DFT results

formula, case, functional, remark, result
amorphous In-Zn oxide (In:Zn = 1:5), "H atom (neighbours Zn at 1.61 Å (which has 3 O), Zn at 1.70 Å (3 O); nearest O at 2.33 and 2.42 Å) at interstitial H (charge -1; as H on metal; nearest metals Zn at 1.6 Å, Zn at 1.7 Å, Zn at 2.7 Å, Zn at 2.8 Å and In at 2.8 Å)", r2SCAN meta-GGA, "such values missed their lab check, which had only other elements; a learned potential made the glass; usually not the lowest form at this charge", ²H quadrupole coupling constant C_Q 0.050 MHz; electric field gradient asymmetry parameter 0.79
"one Co atom on free-standing monolayer 1H-MoTe2 with two Te vacancies, one in each face and as close as they can be", where it lands, r2SCAN+rVV10, this method missed its lab check, perpendicular distance from the mid-plane of the sheet 1.85 Å
Ru(tmm)(CO)2 adsorbed on Ru/Si-terminated CsCl-type RuSi(110), tmm: trimethylenemethane, r2SCAN+rVV10//rev-vdW-DF2, the same calculation in rev-vdW-DF2 missed its lab check, "reaction energy to form it from solid ruthenium and gaseous CH₄, H₂O and H₂ 7.25 eV"
monoclinic Hf₀.₅Zr₀.₅O₂ (P21/c) alloyed with Si at 6.25% of the metal sites, "lattice-matched to the polar phase's (111) plane under -3% biaxial strain, own minimum-energy orientation, cation disorder from a single Hf₁₅Zr₁₅Si₂O₆₄ SQS", r2SCAN+rVV10, the monoclinic phase is strongly distorted, average Bader charge of Si 3.31 e; average Bader charge of Hf 2.72 e; average Bader charge of Zr 2.68 e; average Bader charge of O -1.37 e
CsCl-type RhAl(110) with an ordered adlayer of one O atom per primitive surface cell, primitive surface mesh, LAK + Boltzmann transport, the same calculation in r2SCAN missed its lab check on pure metals; the layer's order was imposed; the layer has no moiré or disorder to scatter from, "1 − p, with p the Fuchs specularity parameter (0 for specular reflection) 0.118; ⟨Δρ·d⟩ per surface, average over current directions, thick film 3.45 μΩ cm nm; thickness-normalised excess resistivity Δρ·d for one surface of a thick film, current in the [001] direction 1.41 μΩ cm nm; thickness-normalised excess resistivity Δρ·d for one surface of a thick film, current in the [11̄0] direction 5.53 μΩ cm nm"
gas-phase reaction Sn(NHtBu)4 → Sn(NH2)(NHtBu)3 + Me2C=CH2, -, ωB97M(2)//PBE0-D3(BJ), not checked against measurements, enthalpy of activation at 298 K (one step) 268.4 kJ/mol
isolated system of one neutral iron atom and one neutral rubidium atom, "ΔE = E_pair − ΣE_atom, lowest electronic state identified", scalar-relativistic PBE0, not checked against measurements, energy relative to the separated atoms at R = 0.25 Å 9889.8 eV; energy relative to the separated atoms at R = 0.3 Å 6551.2 eV; energy relative to the separated atoms at R = 0.35 Å 4364.5 eV; energy relative to the separated atoms at R = 0.4 Å 2994.2 eV; energy relative to the separated atoms at R = 0.45 Å 2138.6 eV; energy relative to the separated atoms at R = 0.5 Å 1571.8 eV
the gas-phase reaction [GaMe2(NMe2)]2 → 2 GaMe2(NMe2), -, PBE0-D3(BJ), not checked against measurements, dissociation enthalpy at 298 K 180.8 kJ/mol; entropy of reaction at 298 K and 1 bar 222 J/(mol K)
third transition state in the aqueous cleavage of the Si-H bond of SiF3-H by HF2⁻, "3 further explicit waters, etchant at 1 mol/L, associative path; at this point: Si-H breaks and H transfer", B3LYP-D4/C-PCM, -, silicon–hydrogen separation along the bond to the leaving group 1.687 Å; magnitude of the imaginary wavenumber 573 cm^-1
scission of surface-bound SiH₂OH into surface-bound SiH₂ and OH on Ru(101̄5), -, RPBE//rev-vdW-DF2, not checked against measurements; a bond is so stretched that an adsorbate may be little more than its pieces, ΔE of reaction with adsorbates at infinite separation 0.16 eV
"aqueous conversion of [Zn(C3H3O4)(H2O)5]⁺ (octahedral, singlet, ligand bound by 1 carboxyl O, protonated at carboxyl O) to [Zn(C3H3O4)(H2O)4]⁺ (trigonal bipyramidal, singlet, ligand bound by 1 carboxyl O, protonated at carboxyl O)", "balanced by liquid water; ligand, in any protonation state: malonate", PBE0-D3(BJ)/SMD//B3LYP-D4 with no outer waters, not checked against measurements, standard Gibbs energy difference (products − reactants) at 25 °C 3.5 kJ/mol
"hydroxylated α-cristobalite SiO₂(101) (single silanols, 4.9 OH/nm²)", "band of the bend of OH bonded to Si (mixed with the Si-O stretch of OH bonded to Si; the 2nd highest in wavenumber of 3 such; 4 modes per cell) at the reacting site after the step Hf-O-H* + ZrCl4 → Hf-O-ZrCl3* + HCl (earlier: HfCl4 binds at O-H and loses Cl as HCl, then H2O replaces the grafted group's Cl with OH, releasing HCl (three times)), 1.6 nm² per periodic cell", r2SCAN+rVV10, such values missed their lab check in r2SCAN+rVV10; the product may have lower forms, ν̃_harm of the band's lowest-wavenumber component 903 cm^-1; ν̃_harm of the band's highest-wavenumber component 954 cm^-1
diamond (C), "point defect Nᵢ, charge 0, spin 1/2, about C2v symmetry, nucleus: C with 4 C at 1.56 to 1.60 Å, 2.54 Å from the atom with the most spin, mean of 2 alike", DD-PBE0 on HSE06 geometries, -, ¹³C isotropic hyperfine parameter a_iso 9.39 MHz; b(¹³C) (where A∥ = a + 2b) 0.99 MHz; site spin magnetisation (Voronoi-cell integration) 0.008 electrons
amorphous indium gallium zinc oxide with an atomic ratio of In:Ga:Zn = 10:1:1, "In atom (bonded to 6 O; to 5 O without the defect; 3.09 Å from the defect) at interstitial H (charge -1; as a hydroxyl; nearest metals Ga at 2.4 Å, In at 2.4 Å, Zn at 2.6 Å, In at 2.8 Å and In at 3.1 Å)", r2SCAN meta-GGA, "not checked against measurements; a learned potential made the glass; metals trap two of the electrons, and in HSE06 such forms are almost never as stable as charge +1; includes a lasting rearrangement of the glass; without the cell's charged background, about 0.2 eV higher per unit of positive charge; with the core hole its sign may differ", "initial-state chemical shift of the In 1s binding energy from its mean in the defect-free film -0.11 eV; ΔEB(In 1s, initial state) with respect to the same site in the defect-free cell -0.06 eV"
O vacancy close to the Si(001)/Si₄O₅N₂ interface, "3.4 Å inside amorphous Si₄O₅N₂ from interface 2, site with 2 bonds to Si, EF set at EV of Si, exchange with O₂ molecules", HSE06 hybrid DFT, one site in one model; not checked against measurements, formation energy for a defect charge of +2 6.97 eV; formation energy for a defect charge of +1 7.08 eV; formation energy for a defect charge of 0 5.90 eV
amorphous InGaZnO₄ with a low mass density of 5.24 g cm⁻³, "In atom (bonded to 6 O; 3.83 Å from the defect) at an O vacancy (charge 0; the missing O was bonded to 2 In, 1 Ga and 1 Zn; nearest metals Ga at 1.6 Å, Zn at 1.7 Å, In at 2.5 Å, In at 3.2 Å and Ga at 3.8 Å)", r2SCAN meta-GGA, not checked against measurements; a learned potential made the glass; with the core hole its sign may differ, "initial-state chemical shift of the In 1s binding energy from its mean in the defect-free film 0.06 eV; ΔEB(In 1s, initial state) with respect to the same site in the defect-free cell 0.12 eV"